TiAl₆ (C2/m), (100) slab, film thickness 4.7 Å by r2SCAN meta-GGA -> workfunction 3.94 eV
Y₃GeTe₂ (Immm), (100) slab, film thickness 8.4 Å by HSE06 hybrid DFT -> workfunction 3.29 eV
SrCu₃Ge₂ (C2/m), (100) slab, film thickness 14.2 Å by DFT (PBEsol) -> workfunction 3.67 eV
LaPtPdIn (P-6m2), (11-20) surface, 11.5 Å film by SCAN+rVV10 -> workfunction 3.65 eV
Mn2RuSn (F-43m), (110) surface, 4.3 Å film by r2SCAN meta-GGA -> workfunction 4.34 eV
Ba₂GaSnAs (P2₁/m), (100) slab, film thickness 15.0 Å by DFT-LDA -> workfunction 2.59 eV
HfNi3Ge2 (P63/mmc), (10-10) surface, 3.5 Å film by r2SCAN+rVV10 -> workfunction 4.60 eV
Sc3Pt4In (R-3m), (10-10) surface, 6.6 Å film by HSE06 hybrid DFT -> workfunction 3.62 eV
RhCu₅ (R32), (101̄0) slab, film thickness 7.6 Å by HSE06 hybrid DFT -> workfunction 4.41 eV
Y5InTe4, (001) film, about 9 Å thick (on the ordered crystal's own axes) by DFT-LDA -> workfunction 3.50 eV
Sc4PdNi2Zn (R-3m), (10-10) surface, 5.2 Å film by r2SCAN meta-GGA -> workfunction 3.38 eV
SrCa₂Al (P4mm), (110) slab, film thickness 8.2 Å by r2SCAN meta-GGA -> workfunction 2.92 eV
ZrCd3 (Pm-3m), (111) surface, 15.0 Å film by HSE06 hybrid DFT -> workfunction 3.84 eV
PtAg₂Cu₄ (R3m), (112̄0) slab, film thickness 6.8 Å by DFT (PBEsol) -> workfunction 4.51 eV
OsO2Cl2 (I4/mmm), sheet, 2 layers by rMS-RPBEl (remark: doubtful) -> workfunction 6.97 eV
Pd₄AuCu (P4/mmm), (110) slab, film thickness 11.7 Å by HSEsol -> workfunction 5.23 eV
CuBi, In substituting for Bi (11-fold site) in a sheet, 1 in 16 by DFT (PBEsol) (remark: doubtful) -> workfunction 3.84 eV
AgCuAl (P2₁/m), (010) slab, film thickness 8.8 Å by optPBE-vdW -> workfunction 4.71 eV
TiNb (P4/mmm), (110) surface, 12.1 Å film by vdW-DF-cx -> workfunction 4.75 eV
Hf₃RhS₆ (R3̄), (112̄0) slab, film thickness 12.1 Å by HSE06 hybrid DFT -> workfunction 4.94 eV
LaZnNiGe₂ (I4̄m2), (100) slab, film thickness 6.2 Å by DFT-LDA -> workfunction 4.07 eV
Ti5Pd (Cmmm), (100) surface, 6.6 Å film by DFT (PBEsol) -> workfunction 4.30 eV
ScPt₅Zn₄ (P4/mmm), (110) slab, film thickness 8.2 Å by HSEsol -> workfunction 4.44 eV
Ti₂WRh, thin film exposing the (110) face, about 9 Å thick, with chromium in place of the outermost titanium by DFT (PBEsol) -> workfunction 4.79 eV